First-principles data

formula	symmetry	theory	remark	NiTi–NiZr mixing energy (I4/mmm endmembers as reference) [meV per atom]
Ni₄ZrTi₃	I4/mmm, tetragonal	PBEsol	doubtful: the cell and its end members may not have kept one structure	20.05
Ni8Zr5Ti3	I4/mmm	EAM (force field)	doubtful	-42.21